Computed values

We ran HSE06 hybrid DFT on As replacing Te in Mg3CdTe4 (P-43m) (chemically ordered alloy) and found that its closest arsenic–magnesium distance, charge state +1 is 2.56 Å and its off-center displacement of As (charge state +1) is 0.89 Å.